Simulation summary

We ran HSE06 on r2SCAN geometries on a Ga atom (bonded to 4 O; 3.74 Å from the defect) at an O vacancy with one H 2.4 Å away (charge -1; as H on metal; the missing O was bonded to 4 Zn; the metals nearest to the vacant site are Zn at 1.6 Å, Zn at 1.6 Å, Zn at 1.8 Å, Zn at 2.3 Å and Zn at 3.2 Å) in amorphous Ga-Zn oxide (Ga:Zn = 1:5) (remark: such values missed their lab check; a learned potential made the glass; the structure isn't a minimum in HSE06; it may ionize in a larger cell; metals trap two of the electrons, and in HSE06 such forms are almost never as stable as charge +1) and found that its ⁷¹Ga quadrupolar coupling constant C_Q is 22.7 MHz.
When a Ga atom (bonded to 4 O; 3.62 Å from the defect) at an O vacancy (charge 0; the missing O was bonded to 2 Ga and 1 Zn; nearest metals Ga at 1.4 Å, Ga at 1.7 Å, Zn at 2.3 Å, Ga at 3.1 Å and Ga at 3.1 Å) in amorphous Ga-Zn oxide (Ga:Zn = 2:1) is calculated with HSE06 on r2SCAN geometries (remark: such values missed their lab check; a learned potential made the glass), the ⁷¹Ga quadrupolar coupling constant C_Q is -11.7 MHz.
We ran HSE06 on r2SCAN geometries on a Ga atom (bonded to 4 O; 3.59 Å from the defect) at an O vacancy (charge 0; the missing O was bonded to 2 Ga and 1 Zn; nearest metals Ga at 1.7 Å, Zn at 1.9 Å, Ga at 2.9 Å, Ga at 3.0 Å and Ga at 3.6 Å) in amorphous Ga-Zn-O with Ga:Zn = 1:1 (remark: such values missed their lab check; a learned potential made the glass; includes a lasting rearrangement of the glass) and found that its ⁷¹Ga quadrupolar coupling constant C_Q is -19.5 MHz.
We ran r2SCAN on a Ga atom (bonded to 5 O; 3.61 Å from the defect) at interstitial H (charge +1; as a hydroxyl; nearest metals Ga at 2.5 Å, In at 2.7 Å, In at 2.7 Å, Ga at 2.8 Å and In at 3.1 Å) in amorphous In-Ga-O with In:Ga = 1:1 (remark: such values missed their lab check; a learned potential made the glass; the sign means little, as η is near 1) and found that its ⁷¹Ga quadrupolar coupling constant C_Q is 14.0 MHz and its quadrupole asymmetry parameter η is 0.99.
When a Ga atom (bonded to 4 O; 3.42 Å from the defect) at an O vacancy (charge 0; the missing O was bonded to 2 Ga and 1 Zn; nearest metals Ga at 1.6 Å, Ga at 1.7 Å, Zn at 2.7 Å, Ga at 3.4 Å and Zn at 3.5 Å) in amorphous indium gallium zinc oxide with an atomic ratio of In:Ga:Zn = 2:3:1 is calculated with HSE06 on r2SCAN geometries (remark: such values missed their lab check; a learned potential made the glass), the ⁷¹Ga quadrupolar coupling constant C_Q is 10.3 MHz.
When a Ga atom (bonded to 4 O at 1.85 to 1.86 Å) in amorphous Ga-Zn oxide (Ga:Zn = 5:1) (defect-free, quenched sample 7) is calculated with LAK on r2SCAN geometries (remark: such values missed their lab check; a learned potential made the glass), the ⁷¹Ga quadrupolar coupling constant C_Q is -9.3 MHz.
We ran LAK on r2SCAN geometries on a Ga atom (bonded to 4 O; 2.35 Å from the defect) at an O vacancy holding two H (charge +2; as one H on metal and a hydroxyl; the missing O was bonded to 2 In and 1 Ga; nearest metals Ga at 1.9 Å, In at 2.3 Å, In at 2.4 Å, In at 3.4 Å and Ga at 3.5 Å) in amorphous In-Ga-O with In:Ga = 1:2 (remark: such values missed their lab check; a learned potential made the glass; includes a lasting rearrangement of the glass; the sign means little, as η is near 1) and found that its ⁷¹Ga quadrupolar coupling constant C_Q is -16.6 MHz.
We ran r2SCAN on a Ga atom (bonded to 5 O; 3.84 Å from the defect) at interstitial H (charge -1; as H on metal; nearest metals Ga at 1.6 Å, Ga at 1.9 Å, Ga at 2.6 Å, Ga at 2.9 Å and Ga at 3.0 Å) in amorphous In-Ga-O with In:Ga = 1:5 (remark: such values missed their lab check; a learned potential made the glass; usually not the lowest form at this charge) and found that its ⁷¹Ga quadrupolar coupling constant C_Q is 23.6 MHz and its quadrupole asymmetry parameter η is 0.70.
When a Ga atom (bonded to 4 O; 3.05 Å from the defect) at an O vacancy (charge 0; the missing O was bonded to 1 Ga and 3 Zn; nearest metals Zn at 1.5 Å, Ga at 2.2 Å, Zn at 2.4 Å, Zn at 2.6 Å and Ga at 3.1 Å) in amorphous In-Ga-Zn oxide (In:Ga:Zn = 1:3:6) is calculated with LAK on r2SCAN geometries (remark: such values missed their lab check; a learned potential made the glass; it may ionize in a larger cell), the ⁷¹Ga quadrupolar coupling constant C_Q is -16.1 MHz.
We ran r2SCAN with semicore states on a Ga atom (bonded to 4 O at 1.83 to 1.93 Å) in amorphous indium gallium zinc oxide with an atomic ratio of In:Ga:Zn = 1:4:1 (non-defective cell, melt-quench realization 5) (remark: such values missed their lab check; a learned potential made the glass; the sign means little, as η is near 1) and found that its ⁷¹Ga quadrupolar coupling constant C_Q is -17.1 MHz.
When a Ga atom (bonded to 5 O; to 4 O without the defect; 3.78 Å from the defect) at an O vacancy holding two H (charge 0; as two H on metals; the missing O was bonded to 3 Ga; nearest metals Ga at 1.6 Å, Ga at 2.0 Å, Ga at 2.1 Å, Ga at 3.0 Å and Ga at 3.6 Å) in amorphous Ga₂O₃ is calculated with r2SCAN (remark: such values missed their lab check; a learned potential made the glass), the ⁷¹Ga quadrupolar coupling constant C_Q is -18.1 MHz and the quadrupole asymmetry parameter η is 0.27.
When a Ga atom (bonded to 4 O; 3.54 Å from the defect) at an O vacancy (charge +2; the missing O was bonded to 2 In and 1 Ga; nearest metals Ga at 2.1 Å, In at 2.5 Å, In at 2.7 Å, In at 3.1 Å and In at 3.2 Å) in amorphous In-Ga oxide (In:Ga = 3:1) is calculated with LAK on r2SCAN geometries (remark: such values missed their lab check; a learned potential made the glass), the ⁷¹Ga quadrupolar coupling constant C_Q is 24.5 MHz.
When a Ga atom (bonded to 4 O; 3.39 Å from the defect) at an O vacancy holding one H (charge -1; as H on metal; the missing O was bonded to 2 In and 1 Ga; nearest metals In at 1.9 Å, In at 2.1 Å, Ga at 2.4 Å, Ga at 3.3 Å and Ga at 3.4 Å) in amorphous In-Ga-Zn oxide (In:Ga:Zn = 3:2:1) is calculated with HSE06 on r2SCAN geometries (remark: such values missed their lab check; a learned potential made the glass; it may ionize in a larger cell; metals trap two of the electrons, and in HSE06 such forms are almost never as stable as charge +1), the ⁷¹Ga quadrupolar coupling constant C_Q is 24.7 MHz.
When a Ga atom (bonded to 5 O; 2.51 Å from the defect) at interstitial H (charge +1; as a hydroxyl; nearest metals Zn at 2.4 Å, Ga at 2.5 Å, In at 2.7 Å, Zn at 2.8 Å and Zn at 2.9 Å) in amorphous indium gallium zinc oxide with an atomic ratio of In:Ga:Zn = 1:2:1 is calculated with HSE06 on r2SCAN geometries (remark: such values missed their lab check; a learned potential made the glass), the ⁷¹Ga quadrupolar coupling constant C_Q is -13.6 MHz.
We ran HSE06 on r2SCAN geometries on a Ga atom (bonded to 5 O; 3.40 Å from the defect) at an O vacancy holding one H (charge +1; as H on metal; the missing O was bonded to 4 Zn; nearest metals Zn at 1.7 Å, Zn at 2.0 Å, Zn at 2.2 Å, Zn at 2.7 Å and Zn at 3.2 Å) in amorphous Ga-Zn-O with Ga:Zn = 1:2 (remark: such values missed their lab check; a learned potential made the glass) and found that its ⁷¹Ga quadrupolar coupling constant C_Q is 23.6 MHz.